r2SCAN meta-GGA gives amorphous Fe55Co34B11 (remark: a learned potential made the glass) an isochoric specific heat capacity from harmonic phonons at 500 K of 0.460 J/g·K and an isochoric specific heat capacity from harmonic phonons at 600 K of 0.466 J/g·K.